{"compound": "NiZrF6", "space_group": "R-3m", "system": "on the lattice of PdZrF6", "method": "SevenNet-0 (machine-learned potential)", "remark": "doubtful: it relaxed to a cell whose proportions differ from the given one's by over 8%", "softest optical mode frequency at q = 0 (negative if unstable) [1/cm]": -93.92}
{"compound": "InVO4", "space_group": "I41/a", "method": "PET-MAD-S 1.6 (machine-learned potential)", "softest optical mode frequency at q = 0 (negative if unstable) [1/cm]": 128.0}